{"compound": "InGaZnO4 (amorphous, low density, 5.24 g/cm³)", "system": "O atom (bonded to 2 In and 1 Ga at 1.82 to 2.23 Å), defect-free, quenched sample 3", "method": "LAK on r²SCAN geometries", "remark": "such values missed their lab check; a learned potential made the glass; the sign means little, as η is near 1", "C_Q (e²qQ/h) of ¹⁷O [MHz]": 4.10}
{"compound": "tmeda adsorbed on Si-terminated CoSi2(111) precovered with 16.1 Si per nm²", "system": "1.12 nm² cell, tmeda: tetramethylethylenediamine", "method": "rev-vdW-DF2", "shortest adsorbate-to-substrate N–Si bond distance [Å]": 2.10, "maximum C–N bond distance in the adsorbate [Å]": 1.50, "adsorbate C–C bond length [Å]": 1.52}
{"compound": "C at the bcc Mo Σ9 (221)[1-10] symmetric tilt GB", "system": "one solute atom per 0.89 nm²", "method": "r2SCAN", "remark": "this method missed its lab check", "solute binding energy at the most stable site relative to an interstitial site in bulk Mo, negative if bound [eV]": -2.23}
{"compound": "interstitial N2 molecule in amorphous In-Ga-Zn oxide (In:Ga:Zn = 1:1:2)", "system": "at a site beside a void where it rests at charge 0 as an N2 molecule, with N bonded to no metal, and N bonded to Zn at 2.49 Å, Fermi level at the conduction band minimum, against N2 gas", "method": "HSE06 (relaxed in HSE06)", "remark": "a learned potential made the glass; not checked against measurements; without dispersion; one site in one model", "defect formation energy, q = 0 [eV]": 2.10}
{"compound": "rutile TiO2 with 1 Ti replaced by Sr and 2 by Ta in a supercell of 8 formula units", "system": "lowest arrangement found, stress-free, space group Cm, the ideal rutile cell's axes a ≤ b", "method": "r²SCAN+rVV10", "remark": "this method missed its lab check; the cell is polar, so this may be a frozen ferroelectric's response; undoped rutile TiO2 comes out much too soft", "a-axis soft-mode frequency [1/cm]": 191, "soft-mode frequency ωs in the b direction [1/cm]": 191, "soft-mode wavenumber along c [1/cm]": 111, "a-axis soft-mode contribution normalized to the a-axis ionic dielectric constant": 0.19, "ratio of the soft-mode dielectric strength to the ionic permittivity along b": 0.19, "fraction of the c-axis ionic permittivity due to the soft mode": 0.35}
{"compound": "wurtzite ZnO", "system": "Zn-site K, net spin 1 μB at charge 0 and 0 μB at charge -1", "method": "HSE06", "remark": "from an extrapolated curve; such barriers missed their lab check, and real ones can be far lower", "Marcus electron-capture barrier, q = 0 [eV]": 0.69, "classical barrier for hole capture at charge state -1 (configuration-coordinate diagram) [eV]": 0.03, "Marcus-theory energy barrier to hole capture, initial charge -1 [eV]": 0.05}
{"compound": "amorphous SiO2 surface of 4.1 OH/nm² carrying the O-WF5* product of the WF6 step O-H* + WF6 → O-WF5* + HF", "system": "reaction WF5* + H2 → WHF4* + HF, 1.45 nm² cell", "method": "r²SCAN+rVV10", "remark": "one patch of a glass that a learned potential made; the reference surface relaxed to a lower form; the slab has a lower form", "net Bader charge of the reacting W atom at the TS [e]": 3.29, "net Bader charge of the reacting F atom at the TS [e]": -0.65}
{"compound": "CH3CHCH2* on O-precovered Ir(211), 3.7 O nm⁻²", "system": "1.09 nm² cell", "method": "RPBE//rev-vdW-DF2", "remark": "the same calculation in rev-vdW-DF2 missed its lab check on clean surfaces", "adsorption energy ΔE_ads (exothermic negative) [eV]": -0.47, "change in adsorbate binding energy from the clean surface (positive = weakened, negative = strengthened) [eV]": 0.62}
{"compound": "ligand-exchange pathway from BCl3 + BH3 to BHCl2 + BH2Cl in the gas phase", "method": "PW6B95-D3(BJ)//ωB97X-D3(BJ)", "remark": "not checked against measurements", "298 K enthalpy of the transition structure for elementary step 1 of 2 on the singlet PES relative to infinitely separated reactants [kJ mol⁻¹]": -11.4}
{"compound": "reaction (EtCp)* → cyclo[C(CHCH3)CHCHCHCH]* + H* on Al-terminated RuAl(100)", "method": "r²SCAN+rVV10//rev-vdW-DF2", "remark": "not checked against measurements", "ΔEr (each adsorbed species calculated separately) [eV]": -0.14}
{"compound": "amorphous Al2O3", "system": "reaction Al-O + HBr → Al-Br + H-O of one molecule with one Al-O bond, at one 1.72 Å bond picked for a low product, with the attacked Al bonded to 4 O, and the leaving O to 3 Al at angles of 127° and 148° to the bond", "method": "r²SCAN+rVV10", "remark": "this method missed its lab check on reaction energies; a learned potential made the glass; other bonds change too; the search is unsure in glasses with a metal; the molecule falls apart with no barrier; the attacked bond doesn't fully break", "G(products) − G(reactants) at 25 °C with each gas at 1 bar [eV]": 0.35, "G(products) − G(reactants) at 400 °C with each gas at 1 bar [eV]": 0.96, "G(products) − G(reactants) at 900 °C with each gas at 1 bar [eV]": 1.74}
{"compound": "gaseous RuCl2Br2", "system": "name: dibromodichlororuthenium", "method": "ωB97X-D3(BJ)", "E_ZPE [eV]": 0.120, "minimum harmonic frequency ω_min [1/cm]": 68, "highest vibrational frequency in the harmonic approximation [1/cm]": 458}